Task: estimate the DFT-HSE06 result for Ag2LiInBr2Cl4 [P1] (on the lattice of Na2LiInBr2Cl4).
Answer: calculated lowest direct bandgap 3.051 eV